With PBEsol+D3(BJ), we obtain for La3SeO3 (R-3) (remark: doubtful: it includes the strain energy of another functional's geometry) an energy of formation of -3.2 eV/atom.

Calculations on the (010) surface of In2GaP2As (Cm) (4.1 Å film) with GGA-PBEsol yield a surface energy of 0.5 J/m2.

With BLYP, we obtain for the P$_4$N$_6$O (010) surface (Pnnm) (d$_{slab}$ = 10.3 Å) an electron affinity of 4.0 eV.

Calculations on Ta$_3$RhCo$_8$ (P2/m) with rev-vdW-DF2 yield a density of states within about 0.4 eV of the Fermi level of 1.032 states/eV per atom.

With BEEF-vdW, we obtain for Cu substituting for Zn in LiZnCl3 (Cmc21) (1 in 6) (remark: doubtful: it includes the strain energy of another functional's geometry) a substitution energy of 2.4 eV.

Calculations on the ordered Cd$_{0.2}$Zn$_{0.8}$Se$_{0.6}$Te$_{0.4}$ (010) surface (Imm2) (d$_{slab}$ = 4.2 Å) with N12-SX yield a calculated band gap of 2.6 eV.

Calculations on the HfCoNiIn (110) surface (F$\bar{4}$3m) (d$_{slab}$ = 4.4 Å) with r2SCAN meta-GGA (remark: doubtful) yield a work function of 4.2 eV.

With r2SCAN meta-GGA, we obtain for a Zr-on-Ti substitution in NiAs-type titanium monoselenide (P6$_3$/mmc) (1-in-18 replacement) a substitution energy of -0.2 eV.